{"formula": "HfNbGe", "sg": "I4/mmm", "xc": "r2SCAN", "permittivity at 633 nm (ε1)": 4.2, "permittivity at 633 nm (ε2)": 23}
{"formula": "Hf3Zr3CuSb2", "sg": "P-62m", "xc": "r2SCAN", "bulk modulus [GPa]": 125}